Ta₄InAlC₂ (space group P6̄m2) by DFT-PBE -> volume 15.1 Å³/atom
NiCo2Si2 (space group P3m1) by WC -> density of states within about 0.2 eV of the Fermi level 0.728 states/eV per atom
Cd3SSeTe (space group P3m1) by PET-OMAD-S (machine-learned potential) -> shear modulus (Hill average) 14.29 GPa, Young's modulus (Hill average) 39.07 GPa, elastic constant C11 71.82 GPa, elastic constant C12 38.48 GPa, elastic constant C13 34.90 GPa, elastic constant C33 80.88 GPa
V2SSe3 (space group P3m1) by DFT-PBE -> magnetic moment 0.27 μB/atom
Ga₄Al₄P₃As₅ (space group Pm), +1.6% uniaxial strain along [010] by DFT-PBEsol -> longest distance from P to its first shell of neighbours 2.404 Å, mean transverse strain -0.382 %
Cd3S2Se (space group Cm), -2.25% biaxial strain in the (100) plane, other dimensions held by TPSS -> electron effective mass 0.13 m_e
WCoSi (space group P3112) by DFT (LDA) -> density 12.12 g/cm³, mean distance to the nearest neighbour 2.448 Å, lattice constant a 4.561 Å, lattice constant c 6.178 Å, mean distance from the Si site to its 12 nearest neighbours 2.616 Å
CrVS4 (space group P-6m2), -0.75% biaxial strain in the (0001) plane by LDA (VWN) -> magnetic moment 0.00 μB/atom
Hf₅Al₂C₃ (space group R3̄m), on the lattice of Ti5Al2C3 by optB88-vdW -> density of states within about 0.2 eV of the Fermi level 0.271 states/eV per atom
VCo₂NiSi₂ (space group Pmc2₁), +1.6% biaxial strain in the (001) plane by DFT-PBE -> magnetic moment 0.33 μB/atom
Ba₂ZrSnO₆ (space group Fm3̄m) by SevenNet-0 (machine-learned potential) -> volume 15.0 Å³/atom
MoO₃, sheet, +1% uniaxial strain in its plane, at right angles to a shortest lattice vector by HSE03 -> electron affinity 6.42 eV